First-principles data

a-SiO2 slab with 4.1 surface OH per nm², reaction O-H* + Ru(EtCp)2 → O-Ru(EtCp)* + EtCpH (Ru(EtCp)2 = bis(ethylcyclopentadienyl)ruthenium) at a full inhibitor layer of butyl(dimethylamino)dimethylsilane (bound by SiMe2(nBu)(NMe2) + H* → SiC6H15* + C2H7N; 2.1 per nm²), less one molecule per cell,, A = 1.45 nm², P = 10 Pa | transition-state theory on ωB97M-V//r2SCAN+rVV10 (remark: not checked against measurements; one patch of a glass that a learned potential made; the separated products may be too high; the slab has a lower form; with estimated vibrations) | Arrhenius activation energy for desorption of the gaseous product at 250 °C: 1.30 eV | log10 of the desorption rate constant of the gaseous product in s⁻¹ at 250 °C: 4.3
4H-silicon carbide (P6_3mc), O(i)-B(Si) complex, 4H polytype, charge 0, spin 1/2, on the hexagonal site of Si, about C1 symmetry, nucleus: C with 1 O at 1.44 Å and 3 Si at 1.86 to 1.88 Å, 3.62 Å from the atom with the most spin | DFT-HSE06 | ¹³C hyperfine tensor eigenvalue with the smallest absolute value: 7.68 MHz | A(¹³C) principal value (second largest in magnitude): 8.27 MHz | principal ¹³C hyperfine coupling constant of largest magnitude: 18.3 MHz | core spin-polarisation contribution to the ¹³C Fermi contact term: -2.82 MHz
β-Si3N4(0001) with mixed NH2 (6.0 per nm²) and NH (6.0 per nm²) termination, reaction N-SiH(NMe2)2* + H → N-Si(NMe2)2* + H2 (hydrogen abstraction by a radical; following N-H* + SiH(NMe2)3 → N-SiH(NMe2)2* + HNMe2; the grafted Si is bonded to one NH of the surface), 1.50 nm² simulation cell | rev-vdW-DF2//r2SCAN+rVV10 (remark: not checked against measurements) | reaction energy from separated reactants to separated products: -0.73 eV | energy of the separated products relative to the separated reactants, at the best site found: -0.77 eV | reaction energy from separated reactants to adsorbed products, before desorption: -0.78 eV | desorption energy of the gaseous product: 0.05 eV
AlN(0001) with a mixed 3:1 NH2:NH3 termination, one group on every top Al atom, reaction N-H* + Mo(MeCp)(CO)2(NO) → N-Mo(CO)2(NO)* + MeCpH (Mo(MeCp)(CO)2(NO) = dicarbonyl(methylcyclopentadienyl)(nitrosyl)molybdenum), 1.00 nm² periodic slab model | HSE06-D3(BJ)//r2SCAN+rVV10 (remark: r2SCAN+rVV10 missed its lab check on barriers; a higher saddle may lie on the way; the polar slab has an unscreened field) | activation barrier relative to the adsorbed state: 2.97 eV | transition-state energy referenced to the reactants at infinite separation: 2.24 eV
anatase (titanium dioxide), Cu(Ti), charge +1, spin 2, about Cs symmetry, nucleus: O with 1 Cu at 2.04 Å and 2 Ti at 2.08 to 2.15 Å, 2.04 Å from the atom with the most spin | DFT-HSE06 (remark: a lower, rearranged state exists) | p-orbital spin population in the atom's PAW sphere: 0.805 electrons
freestanding ZrO2 membrane with (001) faces and 6 cation layers, derived from the polar oIII polymorph (Pca2_1), polar axis along c, 1×2 supercell (53 Å²) with 2 OH⁻ adsorbed on the positive surface and 2 H⁺ on the negative, 1 Ge substituting for Zr in the positive surface's outermost cation layer | r2SCAN+rVV10 (remark: not checked against measurements; sensitive to the arrangement of H; the k-mesh can miss a band edge) | ionization energy at the positive polar face: 6.74 eV | ionisation potential at the negatively polarised face: 5.92 eV | E_ea (positively polarised face): 2.63 eV | electron affinity of the negative polar surface: 1.81 eV | calculated band-gap energy (counting any surface states): 4.12 eV
CuO(acac)* → CuO* + acac* on Cu(111), acac: acetylacetonate | rev-vdW-DF2 (remark: an earlier saddle may be higher) | Cu–C distance in the transition state, breaking bond: 3.20 angstrom | magnitude of the TS imaginary frequency with the slab atoms held fixed: 44 cm⁻¹ | net Bader charge of the adsorbate at the transition state: -1.37 e | zero-point energy contribution to the forward activation barrier: -0.05 eV
monoclinic hafnia, Ti(i), M_tot = 1 μ_B at q = +3, M_tot = 0 μ_B at q = +2 | DD-r2SCAN (remark: the spin is unsure; a lower electronic state was found; such values missed their lab check) | emission bandwidth at 0 K for electron capture by a center of charge +3: 0.49 eV
gas-phase dissociative ionization e⁻ + TiF2(NMe2)2 → TiF(NMe2)2 + F⁺ + 2 e⁻ | r2SCAN-D4//ωB97X-D3(BJ) (remark: not checked against measurements) | thermodynamic threshold energy at 0 K: 23.81 eV
Cu substituting for Co at the coincidence interface of Si-terminated CoSi2(111) with Ti(0001), Γ = 1/0.86 atoms/nm², 7:12 interface supercell, twisted by 10.9°, Ti lattice strained -2.2% and -2.2% | DFT-r2SCAN (remark: not checked against measurements; an idealized interface, with no sites tried inside the Ti; the partner has distorted; the host has moments that may be an artifact; the interface was relaxed in a higher electronic state) | segregation energy at the most stable site, relative to a substitutional site in bulk CoSi2 (negative = favorable segregation): -0.01 eV
gaseous trimethoxy(propyl)silane (Si(nPr)(OMe)3), C atom (bonded to 3 H and O; one of 3 alike), free molecule | r2SCAN ΔSCF on r2SCAN+rVV10 geometries | C 1s binding energy (referenced to the vacuum level, calibrated to one measured line): 292.11 eV | shift in C 1s core ionisation energy relative to carbon attached to 4 H in CH4 gas: 1.27 eV | C 1s CLS in the initial-state approximation, relative to C bonded to 4 H in an isolated CH4 molecule: 1.72 eV | final-state relaxation contribution to the C 1s chemical shift from carbon bonded to 4 hydrogen atoms in the free CH4 molecule: -0.45 eV
one Ir atom on free-standing monolayer InSe with one Se vacancy in the upper face | RPBE on r2SCAN+rVV10 geometries (remark: not checked against measurements) | E_b for penetration through the sheet, from the most stable site: 3.26 eV
step Ta(CH3)Br4* + H* → TaBr4* + CH4* on Al3Ta(110) with Al termination | RPBE//rev-vdW-DF2 (remark: this method puts whole depositions too far uphill) | reaction energy with each species adsorbed separately: -1.66 eV
amorphous phase of InGaZnO4 (3 K/ps quench), O atom (bonded to 1 In, 1 Ga and 2 Zn; 2.75 Å from the defect) at an O vacancy holding one H (charge +1; as H on metal; the missing O was bonded to 1 In, 1 Ga and 2 Zn; nearest metals Zn at 1.8 Å, In at 2.2 Å, Zn at 2.3 Å, Zn at 3.0 Å and Ga at 3.1 Å) | LAK on r2SCAN geometries (remark: such values missed their lab check; a learned potential made the glass) | NQCC C_Q for ¹⁷O: -1.91 MHz
an isolated pair of neutral Cu and Se atoms, lowest electronic state found, relative to the separate atoms | scalar-relativistic Hartree-Fock (remark: not checked against measurements) | potential energy of interaction with the atoms 1.2 Å apart: 38.40 eV | potential energy of interaction with the atoms 1.3 Å apart: 24.45 eV | potential energy of interaction with the atoms 1.4 Å apart: 15.32 eV | potential energy of interaction with the atoms 1.5 Å apart: 9.370 eV | potential energy of interaction with the atoms 1.6 Å apart: 5.476 eV | potential energy of interaction with the atoms 1.8 Å apart: 1.269 eV
MgO in the rock-salt structure with Sr occupying 2 of the 16 Mg sites in the cell, one quasi-random cell, stress-free, space group Fmmm, pseudocubic axes a ≤ b ≤ c | DFT (LDA) (remark: not checked against measurements) | cell parameter a: 4.309 angstrom | b-axis length: 4.309 angstrom | unit cell parameter c: 4.315 angstrom | volume per f.u.: 20.03 Å^3 | largest absolute difference between a cell angle and 90°: 0.5 °